First-principles data

When the (010) surface of Ba2IrPdIn4 in Amm2 (4.5 Å film) is calculated with r2SCAN, the E_vac − EF is 2.7 eV. When the (110) surface of HfTiAg2 in P4mm (4.7 Å film) is calculated with r2SCAN, the E_vac − EF is 4.0 eV. When the (110) surface of Rh2ZnGe in Fm-3m (4.2 Å film) is calculated with HSE12s, the E_vac − EF is 4.7 eV. We ran LDA on Ni3Fe2Mn(100) in P4/nmm (film 5.2 angstroms in thickness) and found that its E_vac − EF is 4.7 eV. When ordered Cd0.8Hg0.2O(100) in C2/m (film 14.4 angstroms in thickness) is calculated with PBEsol, the E_vac − EF is 4.7 eV. When the (101) surface of MgSc3Ni2 in P4/mmm (9.1 Å film) is calculated with PBEsol, the E_vac − EF is 3.7 eV. We ran MS0 on the (0001) surface of TiZn3 in P63/mmc (10.7 Å film) and found that its E_vac − EF is 4.0 eV. When Ta3Se4(0001) in P63/m (film 8.5 angstroms in thickness) is calculated with r2SCAN, the E_vac − EF is 4.3 eV. When InZnLa2(110) in P4/mmm (film 5.3 angstroms in thickness) is calculated with vdW-DF2 (remark: doubtful: the cells may differ in a second way, such as a distortion that only some of them made, so their differences needn't come from the stated change), the E_vac − EF is 3.3 eV. We ran r²SCAN+SOC on the (110) surface of TiNb in P4/mmm (7.2 Å film) and found that its E_vac − EF is 4.7 eV. We ran PBEsol on the (100) surface of Pt2AgGa2 in P4/mbm (11.1 Å film) and found that its E_vac − EF is 5.0 eV. When Ta2Ti3C4(001) in C2/m (film 19.6 angstroms in thickness) is calculated with HSE06, the E_vac − EF is 3.8 eV.